1. amorphous indium-gallium oxide (2:1 In:Ga), In atom (bonded to 5 O; 3.94 Å from the defect) at an O vacancy (charge 0; the missing O was bonded to 2 In and 1 Ga; nearest metals In at 1.7 Å, In at 1.9 Å, Ga at 2.0 Å, In at 3.6 Å and In at 3.8 Å): HSE06 on r2SCAN geometries (remark: such values missed their lab check, which had only other elements; a learned potential made the glass) ¹¹⁵In quadrupole coupling C_Q (eQV_zz/h) 338 MHz
2. amorphous indium-zinc oxide (5:1 In:Zn), In atom (bonded to 5 O; 3.91 Å from the defect) at interstitial H (charge -1; as a hydroxyl; nearest metals Zn at 2.2 Å, In at 2.3 Å, In at 2.6 Å, In at 2.8 Å and In at 3.4 Å): HSE06 on r2SCAN geometries (remark: such values missed their lab check, which had only other elements; a learned potential made the glass; it may ionize in a larger cell; metals trap two of the electrons, and in HSE06 such forms are almost never as stable as charge +1) ¹¹⁵In quadrupole coupling C_Q (eQV_zz/h) -144 MHz